Calculated properties

MACE-MPA-0 (machine-learned potential) run on theta-MnN (space group I4/mmm), In substituting for Mn, 1 in 16 finished: energy of substitution = 2.4 eV
PET-OMAD-S (machine-learned potential) run on AsSb3Y4 (space group #65), substitutional Sn impurity at the As site, 1 out of 4 finished: energy of substitution = 1.9 eV
PBEsol run on D019 InTi3 (space group #194), substitutional Au impurity at the In site, 1 out of 6 finished: energy of substitution = 0.0 eV
r2SCAN+SOC run on Cu4Nb5Si4 (space group #87), substitutional Pb impurity at the Si site, 1 out of 12 (remark: doubtful: it includes the strain energy of another functional's geometry) finished: energy of substitution = 3.3 eV
r2SCAN+D3(BJ) run on La2Ir2O7 (space group Fd-3m), F substituting for O (next to 4 La), 1 in 28 finished: energy of substitution = -0.3 eV
r2SCAN+rVV10 run on orthorhombic MgSiN2 (space group Pna21), Y substituting for Mg, 1 in 8 finished: energy of substitution = 1.9 eV
SevenNet-l3i5 (machine-learned potential) run on As8GaIn7 (space group #119), substitutional Sn impurity at the In site (site 3 of 3), 1 out of 14 finished: energy of substitution = 0.5 eV
r2SCAN run on NiP3Sr2Zn2 (space group #194), substitutional Au impurity at the Zn site, 1 out of 12 finished: energy of substitution = 1.1 eV
rev-vdW-DF2 run on Al5Mo (space group #167), substitutional Au impurity at the Mo site, 1 out of 8 (remark: doubtful: it includes the strain energy of another functional's geometry) finished: energy of substitution = 1.9 eV
r2SCAN run on fergusonite gadolinium niobate, substitutional Mg impurity at the Nb site, 1 out of 4 finished: energy of substitution = 8.5 eV
HSE06 run on Sn3Ge5Se5Te3 (space group Cm), As substituting for Se (site 1 of 4), 1 in 10 (remark: doubtful: it includes the strain energy of another functional's geometry) finished: energy of substitution = 1.4 eV
r2SCAN run on C54-titanium disilicide, substitutional Sb impurity at the Ti site, 1 out of 12 finished: energy of substitution = 5.6 eV